{"compound": "A-type La2O3", "system": "+2.4% biaxial strain in the (0001) plane, other dimensions held", "method": "PET-OMat-S (machine-learned potential)", "total energy per atom referenced to zero strain [meV per atom]": 17.38, "mean in-plane stress (negative in compression) [GPa]": 6.581}
{"compound": "InP", "system": "+1.5% biaxial strain in the (001) plane, other dimensions held", "method": "vdW-DF-C09", "total energy per atom referenced to zero strain [meV per atom]": 5.006, "mean in-plane stress (negative in compression) [GPa]": 1.983}
{"compound": "ZnSe", "system": "-1.6% biaxial strain in the (001) plane", "method": "Stillinger-Weber (force field)", "total energy per atom referenced to zero strain [meV per atom]": 3.328, "mean in-plane stress (negative in compression) [GPa]": -1.483}
{"compound": "rock-salt YS", "space_group": "Fm-3m", "system": "-1.6% biaxial strain in the (001) plane", "method": "PET-OMAD-S (machine-learned potential)", "total energy per atom referenced to zero strain [meV per atom]": 9.079, "mean in-plane stress (negative in compression) [GPa]": -4.677}